Calculated properties

When CdInAlSe3Te (P1) is calculated with DFT (r2SCAN), the calculated energy band gap is 1.75 eV. We ran DFT-PBEsol on BaSiF6 (Fm-3m, No. 225) (remark: without LO-TO splitting) and found that its highest optical phonon frequency at Γ is 699 cm⁻¹. When CrZrAs2 (P-3m1) is calculated with hybrid DFT (HSE06), the calculated energy band gap is 0.00 eV. When KAuH3 (I4/mmm, No. 139) is calculated with hybrid DFT (HSE06), the atomic volume is 15.2 A^3/atom. When InGeO3 (P-31m, No. 162) is calculated with DFT (LDA), the B_0 is 116 GPa. We ran r2SCANh on hexagonal-diamond Ge and found that its calculated lowest direct band-gap energy E_dir is 0.512 eV. We ran DFT (LDA) on AgCuCdSiTe4 (I-4) (remark: without LO-TO splitting) and found that its highest optical phonon frequency at Γ is 347 cm⁻¹. When Cd2Mg5O7 (R3m, No. 160) is calculated with DFT-PBEsol, the atomic volume is 13.1 A^3/atom.